Experimentally, CaTiO3 (Pnma) has a band gap of 3.5 eV (powder). Within HSEsol, cubic calcium titanate (space group Pm-3m) is found to have a calculated band gap of 3.28 eV.
cubic cesium germanium bromide was studied in PBEsol, where its hole mass (harmonic mean over directions) equals 0.031 m_e.